- Ca2AuBi [Fm-3m, no. 225]: PET-MAD-S 1.6 (machine-learned potential) cell volume per atom 27 A^3/atom